Simulation summary

DFT (PBE) predicts that monoclinic W₃ZrGeSi₄ (space group Cm) (remark: doubtful: it includes the strain energy of another functional's geometry) has an energy of mixing from W3Ge2Si4 and W3Zr2Si4 in the C2/m structure of 10.80 meV/atom.